{"formula": "In-P bond breaking by H2O in the water-solvated In(OH)2(H2O)-PH2 cluster model of InP", "case": "hydrolysis in pure H₂O, 4 explicit waters in addition to the reactants", "xc": "LC-ωPBE-D3(BJ)/SMD//B3LYP-D4", "remark": "this method missed its lab check; the change with temperature is unreliable; rough, as its top isn't a saddle; the metal has fewer neighbors than in many solids, so may react far more easily than its film; the metal may hold too few waters; ωB97M-V's barriers on metals are below measured ones", "log10 of the Eyring rate per bond in s⁻¹ (80 °C, in pure water)": -4.0, "log10 of the Eyring rate per bond in s⁻¹ (160 °C, in pure water)": -2.6}
{"formula": "Si-O scission by HF with H3PO4 (aqueous, SiO2 modeled as the cluster Si(OSiH3)2F-OSiH3)", "case": "3 extra explicit H2O, [preassociated etchant] = 1 M, associative mechanism", "xc": "LC-ωPBE-D3(BJ)/SMD//B3LYP-D4", "remark": "this method missed its lab check; the change with temperature is unreliable", "log10 of the Eyring rate per bond in s⁻¹ (80 °C, 1 mol/L of preassociated etchant)": 1.8, "log10 of the Eyring rate per bond in s⁻¹ (160 °C, 1 mol/L of preassociated etchant)": 1.7}
{"formula": "Si–O scission in SiO2 by F⁻(aq) with NH4⁺(aq) (cluster model: SiF3-OSiH3)", "case": "3 extra explicit H2O, [preassociated etchant] = 1 M, associative mechanism", "xc": "ωB97M-V/C-PCM//B3LYP-D4", "remark": "this method missed its lab check; the change with temperature is unreliable", "log10 of the Eyring rate per bond in s⁻¹ (80 °C, 1 mol/L of preassociated etchant)": 6.3}
{"formula": "aqueous cleavage of the Si-Ge bond of Si(OSiH3)3-GeH3 (a cluster model of SiGe under its native oxide) by HF", "case": "plus 3 explicit H2O, etchant conc. 1 M, proceeding associatively", "xc": "ωB97M-V/C-PCM//B3LYP-D4", "remark": "this method missed its lab check; the change with temperature is unreliable; ωB97M-V's barriers for Ge and SiGe are far above those from measured etch rates", "log10 of the Eyring rate per bond in s⁻¹ (80 °C, 1 mol/L of etchant)": -2.4}